{"formula": "reaction Ru(EtCp)2* → Ru(EtCp)* + (EtCp)* on Ru(10-15) precovered with 11.8 H per nm²", "case": "1.69 nm² cell", "xc": "rev-vdW-DF2", "remark": "this method missed its lab check on clean surfaces' barriers", "transition-state energy relative to the gas-phase reactant [eV]": -1.27, "coverage-induced shift of the transition-state energy from its clean-surface value, both relative to the gas phase [eV]": 1.75}
{"formula": "HCOOH(a) → HCO(a) + OH(a) on chlorine-precovered molybdenum (321) at 7.2 Cl nm⁻²", "case": "1.11 nm² cell", "xc": "RPBE//rev-vdW-DF2", "remark": "any barrier to entering the layer is left out", "transition-state energy relative to the gas-phase reactant [eV]": 0.75}
{"formula": "the reaction Ir(CH2CHCH2)3* → Ir(CH2CHCH2)2(CH2CCH2)* + H* on Ir(111) precovered with 5.0 CH3C per nm²", "case": "1.61 nm² cell", "xc": "optB88-vdW//rev-vdW-DF2", "remark": "the same calculation in rev-vdW-DF2 missed its lab check on clean surfaces' barriers; the barrier may be too low, as DFT didn't follow the whole path; any barrier to entering the layer is left out", "transition-state energy relative to the gas-phase reactant [eV]": -0.36}